1. Co solute at the (20-21)[1-210] STGB in hcp Ru, substituting for Ru, 4.18 solute atoms per nm²: r²SCAN shortest Co-Ru distance 2.32 Å, shortest Co-Co distance 2.70 Å, Bader charge of the Co solute 0.17 e, expansion normal to the boundary, relative to the clean one -0.08 Å
2. wurtzite GaN in P63mc, Mg on Ga's site next to Sc on Ga's site, charge -1, Cs symmetry, local vibrational mode: the 2nd highest of 3, in a phonon gap: r²SCAN (remark: its lab check passed, but had no case like this) isotope shift of the harmonic wavenumber (²⁶Mg in place of ²⁴Mg at the defect's Mg) -5.8 cm-1
3. baddeleyite (zirconia), oxygen interstitial (O_i), charge 0, on the O site with 3 Zr at 2.05 to 2.16 Å, atom: Zr with 8 O at 2.09 to 2.31 Å, 2.2 Å from the defect: HSE06 ΔSCF on r2SCAN geometries (remark: such values missed their lab check, which had only other elements) core-level Zr 3d binding-energy shift (relative to the perfect crystal) 0.26 eV
4. vacuum-separated HfO2 (112) slab containing 6 cation planes and constructed from the tetragonal structure (space group P42/nmc), indexed on a 3.6 × 3.6 × 5.2 Å cell, bare, held to its symmetry: r2SCAN+rVV10 (remark: not checked against measurements) energy of the crystal that it was cut from relative to the bulk monoclinic (P21/c) phase 127.8 meV per cation
5. dissociation of adsorbed AlH into adsorbed Al and H on Ir(111): rev-vdW-DF2 (remark: this method missed its lab check; an earlier saddle may be higher) activation barrier from the adsorbed reactant 0.14 eV
6. layered hexagonal (held flat) GaN with Sc on 25% of the cation sites, clamped to the wurtzite phase's (0001) plane at 0% biaxial strain, one quasi-random Ga36Sc12N48 cell: DFT-LDA (remark: not checked against measurements) lattice constant a 3.239 Å, lattice constant c 4.823 Å
7. a-InGaZnO4 at a low density of 4.75 g/cm³, In atom (bonded to 4 O; to 5 O without the defect; 2.51 Å from the defect) at an O vacancy holding one H (charge +1; as H on metal; the missing O was bonded to 2 In and 1 Zn; nearest metals In at 2.1 Å, Zn at 2.5 Å, In at 2.6 Å, Zn at 2.9 Å and Zn at 3.7 Å): r²SCAN (remark: such values missed their lab check, which had only other elements; a learned potential made the glass) quadrupole coupling C_Q of ¹¹⁵In -332 MHz, field-gradient asymmetry η 0.80
8. Cu3Au in Pm-3m, coherent twin boundary on (111), under 2% compressive biaxial strain in the plane: LDA on r2SCAN geometries (remark: not checked against measurements) fault energy 23.0 mJ/m²
9. Si(110) covered with hydrogen except at the reacting site, band of the bend of SiH bonded to Ge (mixed with the bend of H bonded to two Si; one mode per cell) at the reacting site after the step SiH2Cl* → SiH* + HCl(g) (at two bonded surface atoms (Ge-SiH2Cl and Ge-H)), 1.3 nm² cell: GGA-PBEsol (remark: not checked against measurements; the product may have lower forms) infrared intensity (per cell, field normal to the surface) 2.0 km/mol
10. surface step TiHF3* + H* ⟶ TiF3* + H2* on Al3Ti(110) terminated by Al: r2SCAN+rVV10//rev-vdW-DF2 (remark: the same calculation in rev-vdW-DF2 missed its lab check; the saddle is only one stage's, and another may be higher; DFT didn't follow the whole path) activation barrier from the separately adsorbed reactants 0.87 eV
11. amorphous In-Zn oxide (In:Zn = 1:3), O atom (bonded to 2 In and 2 Zn; 3.41 Å from the defect) at interstitial H (charge -1; as H on metal; nearest metals Zn at 1.6 Å, Zn at 1.8 Å, Zn at 1.8 Å, Zn at 2.5 Å and Zn at 3.3 Å): LAK on r2SCAN geometries (remark: such values missed their lab check; a learned potential made the glass; usually not the lowest form at this charge) quadrupole coupling C_Q of ¹⁷O 1.28 MHz
12. Cu self-diffusion along the Σ13 (510)[001] symmetric tilt grain boundary in fcc Cu: GGA-PBEsol (remark: the same calculation in r2SCAN missed its lab check; may depend on the cell's width) activation energy in the easiest direction minus the bulk's -1.66 eV
13. aluminum nitride (AlN) in P63mc, ordered alloy formed by replacing 1 out of every 2 Al atoms with Ga, wurtzite structure, neutral AlGaN2 cell of symmetry P3m1, Ga fills whole (0001) planes, in shear on (10-10) along [-12-10], other stresses relaxed: r²SCAN strain normal to the plane (at 21% shear strain) 2.6 %, strain normal to the plane (at 24.5% shear strain) 3.2 %, strain normal to the plane (at 28% shear strain) 3.7 %, strain normal to the plane (at 31.5% shear strain) 4.1 %
14. gaseous Al(iPr)Cl2, name: dichloro(isopropyl)aluminium: B2GP-PLYP-D3(BJ)//ωB97X-D3(BJ) vertical ionization energy 9.99 eV, adiabatic ionization energy 8.99 eV
15. rutile tin dioxide in P42/mnm, fluorine-for-oxygen substitution (F_O): HSE06 + a hydrogenic model with r2SCAN's band mass (remark: the host's gap may be too narrow; this method missed its lab check) transition level above valence band (+1/0) 2.84 eV, transition level below conduction band (+1/0) 0.03 eV
16. Ni adatom on CsCl-structured NiAl(211) with mixed Al–Ni termination, ideal cut: RPBE (remark: the same calculation in r2SCAN missed its lab check on pure metals' adatoms; its lowest form is Ni on Al's site plus Al adatom) migration barrier counted from the lowest metastable state on its path (across [01-1]) 0.56 eV
17. Rh on W's site in free-standing monolayer 2H-WS2: HSE most stable charge with Fermi level in mid gap 0.00 e, highest stable charge 1 e, lowest stable charge -1 e
18. reaction Mo(CH3C(CH2)(CH3)N)((CH3)3CN)(N(CH3)2)2* → Mo((CH3)3CN)(N(CH3)2)2* + CH3C(CH2)(CH3)N* on Mo(110): rev-vdW-DF2 (remark: this method missed its lab check; only an estimate, as no saddle converged) activation barrier from the adsorbed reactant 0.92 eV
19. rutile (titanium dioxide), iron-for-titanium substitution (Fe_Ti), charge 0, spin 2, about D2h symmetry, nucleus: Ti with 6 O at 1.93 to 1.99 Å, 2.9 Å from the atom with the most spin, mean of 2 alike: PBEsol on HSE06 geometries net spin on the atom (in its Voronoi cell) 0.024 electrons
20. electron-attachment-induced fragmentation of an isolated Pd(O2CH)2 molecule into isomerized Pd(O2CH)⁻ and O2CH: B2GP-PLYP-D3(BJ)//ωB97X-D3(BJ) (remark: not checked against measurements) thermochemical threshold energy at 0 K 1.78 eV
21. one sulfur atom incorporated on the tantalum sublattice of TaSi2 at 4.2 Å below the silicon-terminated (10-12) face, S relaxes off the site: RPBE on rescaled rev-vdW-DF2 geometries (remark: the same calculation in rev-vdW-DF2 missed its lab check on pure metals) substitution energy (S taken from gaseous H2S minus H2, Ta returned to solid Ta) 4.44 eV
22. HfZrO4 in Cmmm, Bi on Zr's site, with the pure elements as reservoirs: rev-vdW-DF2 with HSE06 band edges (remark: not checked against measurements) formation energy with Fermi level in mid gap 7.40 eV, most stable charge with Fermi level in mid gap -1 e
23. gallium arsenide (GaAs) in F-43m, copper interstitial at the As-core Lomer edge dislocation, Burgers vector 1/2⟨110⟩, line along ⟨110⟩, glide plane (001), core structure: 5/7 ring, one defect per 16.0 Å of line: r²SCAN (remark: not checked against measurements; includes the potential of a charged line, which depends on the cell; the crystal between the cell's cores is strongly sheared) transition level above the bulk valence band (+1/-1, at the core) 0.31 eV
24. wurtzite GaN with Ta replacing Ga at the 180° domain wall on (10-10), the zigzag inversion boundary IDB*, charge +2, one defect per 99 Å² of wall, wall moving held flat: r2SCAN+rVV10 (remark: not checked against measurements; uncorrected for its images' field, which can attract the wall) barrier for the wall to step through the defect (easier direction) 2.709 eV, barrier for the wall to step through the defect (harder direction) 2.925 eV, highest overall climb for the wall to pass the defect (easier direction) 3.644 eV, highest overall climb for the wall to pass the defect (harder direction) 3.708 eV